DFT results

| Compound | Functional | Shortest nearest-neighbor distance across the interface [angstrom] | Dipole potential step across the interface [eV] |
|---|---|---|---|
| P42/mnm TaO2(100) on R-3m MgCN2(01-12), fit 2 | r2SCAN+rVV10 | 1.97 | 0.930 |